According to HSE12, SrCuBi (space group P6_3/mmc, #194) has a computed Eg (direct) of 0.485 eV.